When As1 Au2 Cu1 O4 in #1 is calculated with DFT-HSE06, the calculated electronic band gap is 1.0 eV.

We ran PET-OMAD-S (machine-learned potential) on Be1 Hg3 S1 Te3 in #160 and found that its ΔEf is -0.2 eV atom⁻¹.

We ran MVS on Ba3Mn2O7 in Imm2 and found that its electronic density of states near the Fermi level (within about 0.4 eV) is 0.249 states/eV per atom, its spin polarization near EF is 80.40 % and its maximum local spin moment is 2.980 μ_B.

We ran DFT-PBEsol on CdHg4S3Te2 in Imm2 and found that its modulus of rigidity (Hill average) is 13.23 GPa, its polycrystalline Young's modulus (Hill) is 36.54 GPa, its ν (Hill average) is 0.381, its isotropic aggregate VP is 3.075 km s⁻¹, its S-wave velocity of the polycrystalline material is 1.347 km s⁻¹ and its θD^el is 147.7 K.